tetragonal LiAgZnBr4 (I-4) by LAK (remark: doubtful: it includes the strain energy of another functional's geometry) => ΔE<sub>mix</sub> vs. I-4 Ag<sub>2</sub>ZnBr<sub>4</sub> and I-4 Li<sub>2</sub>ZnBr<sub>4</sub> 3.608 meV/atom